| formula | space group | method | density of states at the Fermi level with spin-orbit coupling [per eV per atom] |
|---|---|---|---|
| La$_{3}$YBi$_{4}$ | No. 65 | r2SCAN+rVV10 | 0.14 |